Calculated properties

DFT-PBE predicts that Pt9GaSn2 (space group P-3m1) (remark: doubtful: it includes the strain energy of another functional's geometry) has an energy of mixing from Pt3Ga and Pt3Sn in the Pm-3m structure of -2.155 meV/atom.